compound & symmetry & system & theory & remark & defect formation enthalpy ΔH$_{f}$ [eV] \\
\hline
HfPd$_{9}$Sn$_{2}$ & P4/mmm, No. 123 & neutral vacancy on the Pd sublattice (site 3 of 4), 24-atom cell, from the pure elements & MACE-MPA-0 (machine-learned potential) & - & 1.31 \\
H$_{4}$MnO$_{2}$Br$_{2}$ & C2/m, No. 12 & neutral Mn interstitial, 36-atom cell, from the pure elements & r2SCAN & not the ground state; doubtful: it includes the strain energy of another functional's geometry & 1.21 \\
RbTbS$_{2}$ & R-3m, No. 166 & neutral vacancy on the Tb sublattice, 28-atom cell, from the pure elements & PBEsol & - & 7.66 \\
Nb$_{2}$Rh$_{3}$Ni$_{3}$ & Pmmm, No. 47 & neutral Rh-on-Ni antisite defect (next to 4 Nb, 2 Ni and 6 Rh), 32-atom cell, from the pure elements & r²SCAN+rVV10 & - & -0.24 \\
La$_{2}$Zn$_{4}$GaAl$_{3}$ & P-4m2, No. 115 & neutral vacancy on the La sublattice, 30-atom cell, from the pure elements & HSE06 & doubtful: it includes the strain energy of another functional's geometry & 4.77 \\
Ti$_{2}$SiGe$_{3}$ & C222, No. 21 & neutral Ge-on-Si antisite defect, 36-atom cell, from the pure elements & r2SCAN & - & 0.14 \\
Sn$_{2}$ZnO$_{3}$ & Pmn2$_{1}$, No. 31 & neutral vacancy on the O sublattice (next to 2 Sn and 1 Zn), 24-atom cell, from the pure elements & r2SCAN & doubtful: it includes the strain energy of another functional's geometry & 3.60 \\
SrCa2Pd2 & P4/mbm & neutral Pd vacancy, 30-atom cell, from the pure elements & PBEsol & - & 1.32 \\
Ba2LaFe3O9 & P-3m1 & neutral O vacancy (site 2 of 2), 45-atom cell, from the pure elements & r2SCAN & - & 2.13 \\
CePdSb2 & P4/nmm & neutral Pd-on-Sb antisite (8-fold site), 32-atom cell, from the pure elements & HSE06 & doubtful: it includes the strain energy of another functional's geometry & 0.00 \\
Y$_{2}$Ru$_{3}$Cu & R-3m, No. 166 & neutral Y-on-Cu antisite defect, 24-atom cell, from the pure elements & PBEsol & - & 1.88 \\
SiBiTe$_{3}$ & - & neutral Te-on-Bi antisite defect in a sheet, 30-atom cell, from the pure elements & optB86b-vdW & doubtful: it includes the strain energy of another functional's geometry & 1.62 \\
La$_{2}$Cu$_{2}$P$_{3}$ & P-1, No. 2 & neutral vacancy on the La sublattice (10-fold site), 28-atom cell, from the pure elements & PBEsol & - & 5.03 \\
La$_{2}$AgBi & P4/mmm, No. 123 & neutral vacancy on the Bi sublattice, 32-atom cell, from the pure elements & r²SCAN+SOC & doubtful: it includes the strain energy of another functional's geometry & 2.87 \\
Sb2STe2 & Cm & neutral S interstitial, 30-atom cell, from the pure elements & HSE06+D3(BJ) & doubtful: it includes the strain energy of another functional's geometry & 0.61 \\
PtAs & P-3m1, No. 164 & neutral vacancy on the Pt sublattice, 36-atom cell, As-rich & r²SCAN+SOC & doubtful: it includes the strain energy of another functional's geometry & 1.80 \\
TaCo$_{6}$Al & P-6m2, No. 187 & neutral Ta-on-Co antisite defect (site 2 of 2), 24-atom cell, from the pure elements & PET-OMat-S (machine-learned potential) & - & 0.37 \\
TaMoS$_{3}$Se & P3m1, No. 156 & neutral Mo-on-S antisite defect (site 3 of 6), 36-atom cell, from the pure elements & r²SCAN+rVV10 & - & 4.17 \\
LaPo & Fm-3m & neutral Po interstitial, 32-atom cell, Po-rich & PBEsol & - & 1.88 \\
Mn & Cmcm & neutral Mn vacancy (11-fold site), 24-atom cell, from the pure elements & r2SCAN & doubtful & -2.63 \\
MnIrPtGa & I-4m2, No. 119 & neutral vacancy on the Ga sublattice, 32-atom cell, from the pure elements & PBEsol & - & 2.53 \\
TaWMo5 & I4mm & neutral W vacancy, 35-atom cell, from the pure elements & r²SCAN+SOC & doubtful: it includes the strain energy of another functional's geometry & 3.97 \\
RuNi$_{6}$Cu & P4/mmm, No. 123 & neutral Ni-on-Ru antisite defect, 32-atom cell, from the pure elements & MACE-MPA-0 (machine-learned potential) & - & -0.31 \\
W$_{2}$V$_{2}$S$_{5}$Te$_{3}$ & Pm, No. 6 & neutral vacancy on the W sublattice (4-fold site), 24-atom cell, from the pure elements & PET-OMAD-S (machine-learned potential) & doubtful: it includes the strain energy of another functional's geometry & 3.84 \\